Simulation summary

La2Pt3PdSn2 (space group P3m1), neutral Pd vacancy, 32-atom cell, from the pure elements
functional: MACE-MPA-0 (machine-learned potential)
defect formation enthalpy ΔHf: 1.04 eV

EuCl2 (space group Pnma), neutral Cl vacancy (12-fold site), 24-atom cell, Eu-rich
functional: DFT-HSE06
remark: doubtful: it includes the strain energy of another functional's geometry
defect formation enthalpy ΔHf: 0.14 eV

SrMgIn2Al (space group I-4m2, No. 119), neutral Sr antisite on the In site, 25-atom host supercell, chemical potentials taken from the elemental phases
functional: DFT-r2SCAN
defect formation enthalpy ΔHf: 2.60 eV

Ge9Si7 (space group R3m, No. 160), neutral Ge vacancy (site 1 of 9), 48-atom simulation cell, Ge-rich chemical potentials
functional: r²SCAN+rVV10
remark: doubtful
defect formation enthalpy ΔHf: 2.69 eV

In2Al3N5 (space group I-4m2, No. 119), neutral N vacancy (site 3 of 3), 50-atom host supercell, chemical potentials taken from the elemental phases
functional: DFT-r2SCAN
defect formation enthalpy ΔHf: 3.38 eV

SrPb3Te4 (space group Cmmm, No. 65), neutral Sr vacancy, 32-atom host supercell, chemical potentials taken from the elemental phases
functional: WC
remark: doubtful: it includes the strain energy of another functional's geometry
defect formation enthalpy ΔHf: 5.50 eV

Ca2ScPt4Si3 (space group C222), neutral O interstitial, 30-atom cell, from the pure elements
functional: MACE-MPA-0 (machine-learned potential)
defect formation enthalpy ΔHf: -3.18 eV

BaGa3Si (space group I4mm, No. 107), neutral Si antisite on the Ga site (4-fold site), 45-atom host supercell, chemical potentials taken from the elemental phases
functional: PBEsol+D3
remark: doubtful: it includes the strain energy of another functional's geometry
defect formation enthalpy ΔHf: 0.55 eV

BaCaBiBr (space group R-3m, No. 166), neutral Br antisite on the Bi site, 32-atom host supercell, chemical potentials taken from the elemental phases
functional: mBEEF
remark: doubtful: it includes the strain energy of another functional's geometry
defect formation enthalpy ΔHf: 0.51 eV

Ca2RhAu3Ga4 (space group P-4m2, No. 115), neutral Rh antisite on the Au site (5-fold site), 30-atom host supercell, chemical potentials taken from the elemental phases
functional: PET-OMat-S (machine-learned potential)
defect formation enthalpy ΔHf: -0.20 eV

CaLa4Te5 (space group I4/mmm), neutral La-on-Ca antisite, 50-atom cell, from the pure elements
functional: SevenNet-0 (machine-learned potential)
defect formation enthalpy ΔHf: 0.24 eV

beryllium diphosphide (BeP2) (space group P21/c, No. 14), neutral H at an interstitial site, 24-atom simulation cell, Be-rich chemical potentials
functional: DFT-HSE06
defect formation enthalpy ΔHf: 1.96 eV

Ga2AlSb3 (space group Pmm2), neutral Al-on-Ga antisite (site 2 of 3), 24-atom cell, from the pure elements
functional: DFT-HSE06
remark: doubtful: it includes the strain energy of another functional's geometry
defect formation enthalpy ΔHf: -0.06 eV

MgTa2N4 (space group Cmcm), neutral N vacancy (next to 4 Ta), 42-atom cell, from the pure elements
functional: r²SCAN+D3(BJ)
defect formation enthalpy ΔHf: 2.79 eV

Ta4V3 (space group P6/mmm), neutral Ta vacancy (14-fold site), 28-atom cell, V-rich
functional: PET-OMAD-S (machine-learned potential)
defect formation enthalpy ΔHf: 2.79 eV

Ag12CuIn3 (space group P4/mmm), neutral Ag vacancy (site 4 of 5), 32-atom cell, from the pure elements
functional: SG4
remark: doubtful: it includes the strain energy of another functional's geometry
defect formation enthalpy ΔHf: 1.02 eV

Ag2CuAl2 (space group R3m, No. 160), neutral Ag vacancy (next to 9 Ag and 3 Cu), 35-atom host supercell, chemical potentials taken from the elemental phases
functional: DFT-r2SCAN
defect formation enthalpy ΔHf: 0.97 eV

Y4GaN3 (space group P63/mmc, No. 194), neutral interstitial N, 48-atom host supercell, chemical potentials taken from the elemental phases
functional: DFT-HSE06
remark: doubtful: it includes the strain energy of another functional's geometry
defect formation enthalpy ΔHf: 0.42 eV

MgPb3S3Se (space group R3m, No. 160), neutral Se vacancy, 32-atom host supercell, chemical potentials taken from the elemental phases
functional: MS0
remark: doubtful: it includes the strain energy of another functional's geometry
defect formation enthalpy ΔHf: 2.10 eV

SnGe15 (space group R3m), neutral Ge vacancy (site 5 of 15), 48-atom cell, Sn-rich
functional: DFT-PBEsol
remark: doubtful
defect formation enthalpy ΔHf: 2.09 eV

Cd4Zn3S6Se (space group R3m), neutral Se-on-S antisite (site 1 of 6), 42-atom cell, from the pure elements
functional: GAM
remark: doubtful: it includes the strain energy of another functional's geometry
defect formation enthalpy ΔHf: 0.41 eV

Ba4BiTeO (space group Cmcm), neutral Ba vacancy (13-fold site), 28-atom cell, from the pure elements
functional: r²SCAN+SOC
remark: doubtful: it includes the strain energy of another functional's geometry
defect formation enthalpy ΔHf: 0.52 eV

TiTa3V8 (space group P3m1, No. 156), neutral Ta vacancy (next to 1 Ta, 3 Ti and 12 V), 36-atom host supercell, chemical potentials taken from the elemental phases
functional: DFT-PBEsol
defect formation enthalpy ΔHf: 5.50 eV

HfSnS4 (space group C2/m, No. 12), neutral interstitial S, 36-atom host supercell, chemical potentials taken from the elemental phases
functional: rVV10
defect formation enthalpy ΔHf: 0.60 eV

YSc4 (space group I4/mmm, No. 139), neutral Sc vacancy (next to 12 Sc), 25-atom simulation cell, Y-rich chemical potentials
functional: DFT-HSE06
remark: doubtful: it includes the strain energy of another functional's geometry
defect formation enthalpy ΔHf: 1.80 eV

cerium monoxide (CeO) (space group Fm-3m, No. 225), neutral O vacancy, 32-atom simulation cell, Ce-rich chemical potentials
functional: r²SCAN+D3(BJ)+SOC
remark: doubtful: it includes the strain energy of another functional's geometry
defect formation enthalpy ΔHf: 0.97 eV

Ca2Pt4Al3Si (space group P-4m2), neutral Ca-on-Pt antisite (site 1 of 3), 30-atom cell, from the pure elements
functional: DFT-HSE06
remark: doubtful: it includes the strain energy of another functional's geometry
defect formation enthalpy ΔHf: 3.50 eV

Ru2GaP (space group P4/mmm), neutral Ga vacancy, 32-atom cell, from the pure elements
functional: PET-OMAD-S (machine-learned potential)
defect formation enthalpy ΔHf: 1.25 eV

TaMo3 (space group P4/mmm, No. 123), neutral Mo vacancy (site 3 of 4), 32-atom simulation cell, Mo-rich chemical potentials
functional: DFT-r2SCAN
defect formation enthalpy ΔHf: 4.18 eV

TaNbMoP3 (space group Cm, No. 8), neutral Mo antisite on the Ta site, 36-atom host supercell, chemical potentials taken from the elemental phases
functional: DFT-r2SCAN
defect formation enthalpy ΔHf: 0.68 eV

Ti3Ru8Al5 (space group I4mm), neutral Ru vacancy (site 1 of 4), 32-atom cell, from the pure elements
functional: DFT-PBEsol
defect formation enthalpy ΔHf: 1.92 eV

PtTiNb2S8 (space group P3m1, No. 156), neutral O at an interstitial site, 36-atom host supercell, chemical potentials taken from the elemental phases
functional: MACE-MPA-0 (machine-learned potential)
remark: doubtful: it includes the strain energy of another functional's geometry
defect formation enthalpy ΔHf: -0.33 eV